| Compound | Symmetry | System | Theory | Remark | Result |
|---|---|---|---|---|---|
| NbWS2Se2 | P-6m2 | - | GFN1-xTB (tight binding) | doubtful: it relaxed to a cell whose proportions differ from the given one's by over 8% | density of states within about 0.4 eV of the Fermi energy 0.566 states/eV per atom |
| Ge$_7$C | P$\bar{4}$3m | neutral germanium vacancy defect (next to 4 Ge), supercell size: 32 atoms | GFN1-xTB (tight binding) | - | density of states within about 0.4 eV of the Fermi energy 0.303 states/eV per atom |
| SnSiGe2 | P3m1 | As substituting for Ge (next to 1 Ge and 3 Sn), under +2% of biaxial strain in the (0001) plane, 25% As | DFT (PBE) | - | density of states within about 0.4 eV of the Fermi energy 0.340 states/eV per atom |
| ZrTa4C5 | R-3m | W substituting for Ta (site 2 of 2), 8.33% W | vdW-DF-C09 | - | density of states within about 0.4 eV of the Fermi energy 0.309 states/eV per atom |
| Zr2CSn MAX phase | P63/mmc | - | DFT (PBE) | - | density of states within about 0.4 eV of the Fermi energy 0.397 states/eV per atom |
| Mn$_2$AlB$_2$ MAB phase | Cmmm | iron at the manganese position, substitution level 1/10 | DFT (PBEsol) | - | density of states within about 0.4 eV of the Fermi energy 0.568 states/eV per atom; spin polarization near E$_F$ 17.70 %; net μ$_{spin}$ per cell 4.722 μB; largest single-site spin moment (m$_{max}$) 1.204 μB |
| Nb$_3$As$_3$I$_2$Br | Cm | - | DFT (PBE) | - | density of states within about 0.4 eV of the Fermi energy 0.575 states/eV per atom |
| MoRu$_3$ | P6$_3$/mmc | neutral molybdenum vacancy defect, supercell size: 24 atoms | r2SCAN meta-GGA | - | density of states within about 0.4 eV of the Fermi energy 0.973 states/eV per atom |
| Ir$_2$Pt$_2$GeSi$_3$ | Pm | arsenic at the silicon position (site 2 of 3), 8.33% As substitution | DFT-LDA | - | density of states within about 0.4 eV of the Fermi energy 0.189 states/eV per atom |
| SiC | C2 | neutral silicon-on-carbon antisite defect (site 3 of 3), supercell size: 30 atoms | GFN1-xTB (tight binding) | - | density of states within about 0.4 eV of the Fermi energy 0.145 states/eV per atom |
| Pt$_2$Ni$_2$GeSi$_3$ | Pm | neutral platinum vacancy defect (site 2 of 2), supercell size: 32 atoms | DFT (PBE) | - | density of states within about 0.4 eV of the Fermi energy 0.284 states/eV per atom |
| Ti$_3$Nb$_2$N$_5$ | I4/mmm | phosphorus at the nitrogen position (next to 6 Ti), 10% P substitution | DFT-LDA | - | density of states within about 0.4 eV of the Fermi energy 0.445 states/eV per atom |